First-principles data

Compound  Space group  Case  Functional  Remark  Principal ²⁷Al hyperfine value (smallest in size) [MHz]  Principal ²⁷Al hyperfine value (middle in size) [MHz]  Principal ²⁷Al hyperfine value (largest in size) [MHz]
α-Al2O3  R-3c  C on Al's site next to N on O's site, charge +1, spin 1/2, about C1 symmetry, nucleus: Al with 5 O at 1.76 to 2.06 Å and 1 N at 2.13 Å, 2.13 Å from the atom with the most spin  HSE  this charge is never the stable one; the isotropic part lacks core polarization  -9.49  -11.1  -11.2
wurtzite AlN  P6_3mc, hexagonal  Al vacancy, charge -2, spin 1/2, about Cs symmetry, nucleus: Al with 4 N at 1.86 to 1.90 Å, 1.88 Å from the atom with the most spin  HSE  the isotropic part lacks core polarization  -23.4  -26.9  -27.3